Computed values

amorphous In-Ga-O with In:Ga = 1:2, O atom (bonded to 1 In and 2 Ga; 2.15 Å from the defect) at an O vacancy (charge +2; the missing O was bonded to 2 In and 2 Ga; nearest metals In at 2.1 Å, Ga at 2.4 Å, Ga at 2.5 Å, In at 2.5 Å and Ga at 3.6 Å) by DFT-r2SCAN (remark: not checked against measurements; a learned potential made the glass; without the cell's charged background, about 0.2 eV higher per unit of positive charge; with the core hole its sign may differ) → ΔEB(O 1s, initial state) with respect to the pristine-film O average 0.15 eV, defect-induced initial-state shift in the O 1s binding energy of the same atom 0.44 eV
amorphous InGaZnO₄, O atom (bonded to 2 In and 1 Zn; 2.91 Å from the defect) at an O vacancy holding two H (charge +2; as one H on metal and a hydroxyl; the missing O was bonded to 3 In and 1 Zn; nearest metals In at 2.0 Å, In at 2.3 Å, In at 2.4 Å, Zn at 2.4 Å and Zn at 3.0 Å) by DFT-r2SCAN (remark: not checked against measurements; a learned potential made the glass; without the cell's charged background, about 0.2 eV higher per unit of positive charge; with the core hole its sign may differ) → ΔEB(O 1s, initial state) with respect to the pristine-film O average -0.37 eV, defect-induced initial-state shift in the O 1s binding energy of the same atom 0.24 eV
amorphous In-Ga-O with In:Ga = 3:1, O atom (bonded to 2 In and 1 Ga; to 3 In and 1 Ga without the defect; 2.13 Å from the defect) at an O vacancy holding one H (charge +1; as H on metal; the missing O was bonded to 4 In; nearest metals In at 2.1 Å, In at 2.2 Å, In at 2.3 Å, In at 3.0 Å and Ga at 3.3 Å) by DFT-r2SCAN (remark: not checked against measurements; a learned potential made the glass; without the cell's charged background, about 0.2 eV higher per unit of positive charge; with the core hole its sign may differ) → ΔEB(O 1s, initial state) with respect to the pristine-film O average 0.22 eV, defect-induced initial-state shift in the O 1s binding energy of the same atom 0.18 eV
a-In–Ga–Zn–O with cation ratio In:Ga:Zn = 5:1:3, O atom (bonded to 2 In and 2 Zn; to 1 In and 2 Zn without the defect; 2.61 Å from the defect) at an O vacancy holding one H (charge +1; as H on metal; the missing O was bonded to 3 In and 1 Zn; nearest metals Zn at 1.6 Å, In at 2.1 Å, In at 2.6 Å, Zn at 3.0 Å and In at 3.0 Å) by DFT-r2SCAN (remark: not checked against measurements; a learned potential made the glass; without the cell's charged background, about 0.2 eV higher per unit of positive charge; with the core hole its sign may differ) → ΔEB(O 1s, initial state) with respect to the pristine-film O average -0.18 eV, defect-induced initial-state shift in the O 1s binding energy of the same atom 0.17 eV
amorphous Ga-Zn-O with Ga:Zn = 2:1, interstitial H (charge +1) by DFT-r2SCAN (remark: not checked against measurements; a learned potential made the glass; without the cell's charged background, about 0.2 eV higher per unit of positive charge; with the core hole its sign may differ; some sites include a lasting rearrangement of the glass) → average over 6 defect sites of the mean initial-state O 1s core-level binding-energy shift of non-hydroxyl O atoms within 4 Å of the defect, relative to the same atoms without the defect 0.16 eV, initial-state O 1s core-level shift (CLS) in binding energy, averaged over non-OH O within a 4 Å radius of the defect versus the same atoms in the pristine host, lowest among 6 defect sites 0.08 eV, initial-state O 1s core-electron binding energy shift (ΔCEBE) from the same atoms in the defect-free host, averaged over non-hydroxyl O within 4 Å of the defect, maximum of 6 sites sampled 0.22 eV